Computed values

PBEsol on HSE06 geometries predicts that Si on As's site next to a vacancy of As in zinc-blende GaAs [F-43m] (charge -1, spin 1/2, about C1 symmetry, nucleus: As with 4 Ga at 2.44 to 2.48 Å, 2.48 Å from the atom with the most spin) (remark: this charge is never the stable one) has an arsenic-75 quadrupolar coupling constant CQ of 30.3 MHz and a Voronoi atomic spin population ρ of 0.057 electrons.